Computed values

- bilayer of GaSe-type Ga2SSe (Se-Ga-Ga-S from the bottom) on PtSe2 in AbC AbbA stacking, registry given bottom first, anions in caps, strained to a shared lattice constant a: r2SCAN+rVV10 (remark: not checked against measurements) interlayer spacing d (between the facing atomic planes) 3.203 angstrom, ΔV (top vacuum − bottom vacuum) -37.2 mV, in-plane rigid-layer mode frequency 13.8 cm-1, rigid-layer breathing mode frequency 23.3 cm-1, bottom-to-top interlayer electron transfer Δn -5.03 ×10¹² cm⁻²
- AcBbA BcCaB-stacked bilayer In<sub>2</sub>S<sub>3</sub> (α-In<sub>2</sub>Se<sub>3</sub> structure) with the tetrahedral sides facing each other, under +2% biaxial strain, stacking listed bottom to top, anions in uppercase: optB86b-vdW (remark: not checked against measurements; a layer's own planes slip at some shifts, so it may keep its form only by symmetry) interlayer spacing d (between the facing atomic planes) 2.914 angstrom, ΔV (top vacuum − bottom vacuum) 28.7 mV, in-plane rigid-layer mode frequency 15.9 cm-1, rigid-layer breathing mode frequency 25.9 cm-1, ΔV (electrostatic potential averaged over atomic sites, top layer − bottom layer) 28.4 mV
- bilayer of GaSe-type Ga2SSe (Se-Ga-Ga-S from the bottom) on GaS in AbbA BaaB stacking, registry given bottom first, anions in caps, strained to a shared lattice constant a: LDA (remark: not checked against measurements) interlayer spacing d (between the facing atomic planes) 3.111 angstrom, ΔV (top vacuum − bottom vacuum) -198.0 mV, in-plane rigid-layer mode frequency 15.0 cm-1, rigid-layer breathing mode frequency 29.3 cm-1
- a bilayer of MoSSe (S-Mo-Se from the bottom) on MoSSe (Se-Mo-S from the bottom) in AbA BcB stacking, at -4% biaxial strain, sites lettered from the bottom, anions in capitals: rev-vdW-DF2 (remark: not checked against measurements; sensitive to the choice of valence shells) interlayer spacing d (between the facing atomic planes) 3.042 angstrom
- AbC-AbC-stacked parallel CdI<sub>2</sub> bilayer, registry given bottom first, anions in caps: LDA (remark: not checked against measurements) interlayer spacing d (between the facing atomic planes) 3.280 angstrom, in-plane rigid-layer mode frequency 12.9 cm-1, rigid-layer breathing mode frequency 23.5 cm-1
- antiparallel CdCl<sub>2</sub>/ZrSe<sub>2</sub> heterobilayer with AbC AcB stacking (CdCl<sub>2</sub> on top), registry given bottom first, anions in caps, strained to a shared lattice constant a: LDA (remark: not checked against measurements) interlayer spacing d (between the facing atomic planes) 2.899 angstrom, ΔV (top vacuum − bottom vacuum) 100.4 mV, in-plane rigid-layer mode frequency 16.9 cm-1, rigid-layer breathing mode frequency 33.5 cm-1
- bilayer of H-MoSeTe (Te-Mo-Se from the bottom) on H-MoSeTe (Se-Mo-Te from the bottom) in AbA BaB stacking, registry given bottom first, anions in caps: optB86b-vdW (remark: not checked against measurements; sensitive to the choice of valence shells) interlayer spacing d (between the facing atomic planes) 3.461 angstrom
- P-stacked heterobilayer of GaSe-structured AlSe over HfSe<sub>2</sub> with the AbC AbbA stacking sequence, registry given bottom first, anions in caps, strained to a shared lattice constant a: optB86b-vdW (remark: not checked against measurements; sensitive to the choice of valence shells) interlayer spacing d (between the facing atomic planes) 3.121 angstrom
- parallel bilayer of Bi2SeTe2 in AbCaB CaBcA stacking, registry given bottom first, anions in caps: optB86b-vdW (remark: not checked against measurements; sensitive to the choice of valence shells) interlayer spacing d (between the facing atomic planes) 2.881 angstrom
- AP-bilayer AlTe of the GaSe type in AbbA BaaB stacking, registry given bottom first, anions in caps: r2SCAN+rVV10 interlayer spacing d (between the facing atomic planes) 3.628 angstrom, in-plane rigid-layer mode frequency 12.3 cm-1, rigid-layer breathing mode frequency 23.7 cm-1
- vdW bilayer of GaS with zero twist angle and AbbA BccB stacking, 2 GPa pressure applied perpendicular to the layers, first letter is the lowest site, anion sites in capitals: rev-vdW-DF2 (remark: not checked against measurements) interlayer spacing d (between the facing atomic planes) 2.853 angstrom, ΔV (top vacuum − bottom vacuum) -28.8 mV, in-plane rigid-layer mode frequency 23.4 cm-1, rigid-layer breathing mode frequency 43.6 cm-1, ΔV (electrostatic potential averaged over atomic sites, top layer − bottom layer) -28.8 mV
- a bilayer of GaSe-type In2SSe (S-In-In-Se from the bottom) in AbbA CaaC stacking, sites lettered from the bottom, anions in capitals: r2SCAN+rVV10 interlayer spacing d (between the facing atomic planes) 3.082 angstrom, in-plane rigid-layer mode frequency 13.5 cm-1, rigid-layer breathing mode frequency 24.4 cm-1
- bilayer WSSe with the Se–Se interface (S–W–Se/Se–W–S) and AbA BcB stacking, under -4% biaxial strain, stacking listed bottom to top, anions in uppercase: LDA (remark: not checked against measurements) interlayer spacing d (between the facing atomic planes) 3.211 angstrom, ΔV (top vacuum − bottom vacuum) -27.1 mV, in-plane rigid-layer mode frequency 15.4 cm-1, rigid-layer breathing mode frequency 25.3 cm-1, valence-band splitting Δ<sub>v</sub>(K) between the two highest bands 39 meV, ΔV (electrostatic potential averaged over atomic sites, top layer − bottom layer) -23.2 mV
- bilayer of GaSe-type Ga2SeTe (Se-Ga-Ga-Te from the bottom) on SnSe2 in AbC AccA stacking, registry given bottom first, anions in caps, strained to a shared lattice constant a: LDA (remark: not checked against measurements; rough, as the gap is nearly or fully closed) interlayer spacing d (between the facing atomic planes) 2.955 angstrom, ΔV (top vacuum − bottom vacuum) 522.1 mV, in-plane rigid-layer mode frequency 15.0 cm-1, rigid-layer breathing mode frequency 27.0 cm-1
- antiparallel bilayer of GaSe-type AlSe on GaSe in AbbA BaaB stacking, registry given bottom first, anions in caps, strained to a shared lattice constant a: optB86b-vdW (remark: not checked against measurements; sensitive to the choice of valence shells) interlayer spacing d (between the facing atomic planes) 3.275 angstrom
- a bilayer of H-WSeTe (Te-W-Se from the bottom) on H-WSeTe (Se-W-Te from the bottom) in AbA BcB stacking, sites lettered from the bottom, anions in capitals: r2SCAN+rVV10 (remark: not checked against measurements) interlayer spacing d (between the facing atomic planes) 3.683 angstrom, ΔV (top vacuum − bottom vacuum) -28.7 mV, in-plane rigid-layer mode frequency 12.3 cm-1, rigid-layer breathing mode frequency 21.9 cm-1, valence-band splitting Δ<sub>v</sub>(K) between the two highest bands 44 meV, ΔV (electrostatic potential averaged over atomic sites, top layer − bottom layer) -26.3 mV
- a bilayer of α-In2Se3-type Ga2Te3 (fourfold side down) on α-In2Se3-type Ga2Te3 (fourfold side up) in AcBbA BcCaB stacking, sites lettered from the bottom, anions in capitals: rev-vdW-DF2 (remark: not checked against measurements; rough, as the gap is nearly or fully closed; a layer's own planes slip at some shifts, so it may keep its form only by symmetry; sensitive to the choice of valence shells) interlayer spacing d (between the facing atomic planes) 3.396 angstrom
- boron phosphide stacked AbA Ba on WSSe whose S, W and Se planes run from the bottom up, registry given bottom first, anions in caps, strained to a shared lattice constant a: LDA (remark: not checked against measurements) interlayer spacing d (between the facing atomic planes) 3.477 angstrom, ΔV (top vacuum − bottom vacuum) 757.5 mV, in-plane rigid-layer mode frequency 12.8 cm-1, rigid-layer breathing mode frequency 49.3 cm-1
- PtSSe/HfS<sub>2</sub> van der Waals bilayer in AbC AbC stacking, upper PtSSe layer with S facing HfS<sub>2</sub>, Se facing vacuum and Pt in between, registry given bottom first, anions in caps, strained to a shared lattice constant a: rev-vdW-DF2 (remark: not checked against measurements; sensitive to the choice of valence shells) interlayer spacing d (between the facing atomic planes) 2.806 angstrom